crystal  space group  system  theory  result
ordered W0.5Mo0.5N  Pmm2, No. 25  ε = +1.5% along [100], all other strain components zero  vdW-DF-cx  mean density of states in a window of roughly ±0.2 eV centred on E_F 0.531 states/eV per atom; average band velocity magnitude at E_F 5.401 10⁵ m/s; strain energy 4.689 meV per atom; σ (uniaxial, tension positive) 9.342 GPa
PbSc3C  Pm-3m, No. 221  -  WC  mean density of states in a window of roughly ±0.2 eV centred on E_F 0.501 states/eV per atom; VRH shear modulus G 82.28 GPa; VRH Young's modulus 195.6 GPa; c11 228.4 GPa; c12 42.68 GPa; c44 75.89 GPa
MoPt2-type VPt2  Immm  +2.4% biaxial strain in the (100) plane  DFT (r2SCAN)  mean density of states in a window of roughly ±0.2 eV centred on E_F 0.649 states/eV per atom; average band velocity magnitude at E_F 5.063 10⁵ m/s; strain energy 26.27 meV per atom; mean in-plane stress (negative in compression) 11.89 GPa
TiNbMoSi6  P2  +2.4% biaxial strain in the (001) plane, other dimensions held  WC  mean density of states in a window of roughly ±0.2 eV centred on E_F 0.345 states/eV per atom; strain energy 22.22 meV per atom; mean in-plane stress (negative in compression) 10.07 GPa